{"formula": "Cs2Sb", "sg": "Pnma", "xc": "RPBE", "remark": "it relaxed far from the starting structure", "formation energy [eV/atom]": -0.4}